First-principles data

With B2GP-PLYP-D3(BJ)//ωB97X-D3(BJ), we obtain for gaseous MgPhCl (name: chloro(phenyl)magnesium) (remark: not checked against measurements) a vertical IE of 9.13 eV, an AIE (cation rearranges) of 8.33 eV, an electron affinity at the fixed neutral geometry of 0.13 eV, an electron affinity (adiabatic) of 0.78 eV and a vertical detachment energy (VDE) of the anion of 1.46 eV.
Calculations on one impact of a neutral 50 eV Ar atom on β-Si3N4(0001) with 6.0 F per nm² and 6.0 NH per nm² (normal incidence, aim point 0.1 Å from the highest-lying Si, line–atom distances 0.93 Å (F, 1.1 Å above top) and 0.10 Å (Si, 0.1 Å below top), 0 K slab) with r2SCAN molecular dynamics (remark: one trajectory, not a mean) yield a kinetic energy of all atoms neither sputtered nor reflected at the end of the run (241 fs) of 9.47 eV, a final potential energy gain after 241 fs of 15.56 eV and an energy lost to the surrounding solid (modeled as damping) by the end of the simulation at 241 fs of 22.69 eV.
With HSE06, we obtain for Ag_{i} in C in No. 227 (remark: a lower state may be missing; not converged with the cell's size; this method missed its lab check on levels) a 0–0 transition energy for hole capture starting from charge state -1 of 2.85 eV, a relaxation energy E_rel (hole capture, initial charge -1) of 0.19 eV, a ⟨ħω⟩ (h⁺ capture, initial q = -1) of 76 meV, a lower bound to the Huang-Rhys S factor for hole capture at a centre in charge state -1 of 2.5, a ΔEb (classical, nonradiative hole capture, q = -1) of 9.39 eV and an emission peak energy for radiative hole capture in charge state -1 of 2.66 eV.
With r2SCAN+rVV10//rev-vdW-DF2, we obtain for HCHO* → HCO* + H* on Ir(111) precovered with 1.9 hfac nm⁻² (1.61 nm² cell, hfac: hexafluoroacetylacetonate) (remark: not checked against measurements) a reaction energy at infinite separation of the adsorbed species of -0.62 eV.